Simulation summary

Within r2SCAN+U and HSE06, tetragonal Li$_{2}$VO(SO$_{4}$)$_{2}$ [I4cm, No. 108] is found to have a highest polar longitudinal frequency of 1346 cm-1.